Crystal	Space group	Case	Method	Remark	Result
Cu2CdSnSSe3	Cm, #8	Te on the Se site (site 2 of 2), substituted fraction x = 1/12	hybrid DFT (HSE06)	-	calculated E_gap (HOMO-LUMO) 0.772 eV
gamma-InSe	R3m, #160	Ir on the Se site (site 1 of 2), 12.5% Ir-doped	rVV10	-	calculated E_gap (HOMO-LUMO) 0.000 eV
Hf4SSeTe6	Pm, #6	In on the Hf site (site 2 of 4), 25% In-doped	HSE06+D3(BJ)	-	calculated E_gap (HOMO-LUMO) 0.000 eV
Ga3Al3As4Sb2	Pmm2, #25	neutral Ga-on-Sb antisite defect (site 2 of 2), cell size N_atoms = 24	DFT (LDA)	-	calculated E_gap (HOMO-LUMO) 0.000 eV
Ac2NOCl	P3m1, #156	neutral native N interstitial, cell size N_atoms = 30	HISS	-	calculated E_gap (HOMO-LUMO) 1.942 eV; net spin magnetic moment per cell 1 μB; highest spin moment of any atom 0.259 μB
LaAuSb	P6_3/mmc, #194	As on the Sb site, substituted fraction x = 1/12	BLYP+D3(BJ)	-	calculated E_gap (HOMO-LUMO) 0.000 eV
In2NP	P3m1, #156	Te on the P site (site 1 of 2), substituted fraction x = 1/8	hybrid DFT (HSE06)	-	calculated E_gap (HOMO-LUMO) 0.000 eV
Sn3S4Se2	-	P on the Se site in a sheet, 25% P-doped	hybrid DFT (HSE06)	-	calculated E_gap (HOMO-LUMO) 0.000 eV
Ca7CuPt2O12	C2, #5	Bi on the Pt site, substituted fraction x = 1/4	Hartree-Fock	-	calculated E_gap (HOMO-LUMO) 10.99 eV
ZnTa2O6	P42/mnm	Ca substituting for Ta, 1 in 8	M06	-	calculated E_gap (HOMO-LUMO) 0.000 eV
rhombohedral perovskite BiAlO3	-	Ta on the Al site, substituted fraction x = 1/8	r2SCAN+rVV10+SOC	doubtful: the k-points may have missed a band edge, or a crossing of bands	calculated E_gap (HOMO-LUMO) 0.379 eV
GaAl5As2Sb4	P3m1, #156	neutral vacant As site (site 2 of 2), cell size N_atoms = 48	hybrid DFT (HSE06)	-	calculated E_gap (HOMO-LUMO) 0.000 eV